First-principles data

r2SCAN+rVV10 gives the Sr2Ru3O10 (110) surface in C2/m a γ_surf of 0.82 J/m^2.

r2SCAN+rVV10 gives the CrSiTe3 (0001) surface in R-3 a γ_surf of 0.15 J/m^2.

r2SCAN+rVV10 predicts that the ordered CdGeAs1.5P0.5 (201) surface in C2 has a γ_surf of 0.79 J/m^2.

r2SCAN+rVV10 gives the CsAg3Te2 (111) surface in C2/m a γ_surf of 0.37 J/m^2.

DFT-r2SCAN gives the Y17Bi6InO36 (001) surface in P1 (remark: may be polar) a γ_surf of 1.09 J/m^2.

DFT-r2SCAN gives the InTaSe2 (0001) surface in P-6m2 a γ_surf of 0.23 J/m^2.

DFT-r2SCAN predicts that the ordered Hg0.5Zn0.5GeAs2 (110) surface in I-4 has a γ_surf of 0.58 J/m^2.

DFT-r2SCAN gives the Sc7Pt2S2 (010) surface in Imm2 a γ_surf of 1.05 J/m^2.

DFT-r2SCAN predicts that the (101) surface of Fe5Sn7 in I4mm has a γ_surf of 0.72 J/m^2.

DFT-r2SCAN gives the Ir2BeAl (311) surface in Fm-3m a γ_surf of 2.95 J/m^2.

DFT-r2SCAN predicts that the Mg3Pd3Au2 (010) surface in Pmmm has a γ_surf of 1.32 J/m^2.

DFT-r2SCAN predicts that the RbBO2 (10-11) surface in R-3c has a γ_surf of 0.29 J/m^2.

r2SCAN+rVV10 predicts that the delta-CaTeO3 (114) surface has a γ_surf of 0.52 J/m^2.

DFT (LDA) gives the (01-18) surface of La4TeS3 in R-3m a γ_surf of 0.71 J/m^2.

r2SCAN+rVV10 predicts that the TiBe2 (0001) surface in P6/mmm has a γ_surf of 2.71 J/m^2.

DFT-r2SCAN predicts that the AuInO2 (20-21) surface in P63/mmc (remark: may be polar) has a γ_surf of 1.06 J/m^2.